DFT (PBEsol) run on ordered Ga0.75Al0.25P (space group P-4m2, tetragonal) (remark: without LO-TO splitting) finished: ω_max(Γ) = 452 1/cm
LDA (VWN) run on AlCuPt2 (space group P4/mmm, tetragonal) finished: density of states within about 0.2 eV of the Fermi energy = 0.190 states/eV per atom, mean Fermi speed = 6.254 10⁵ m/s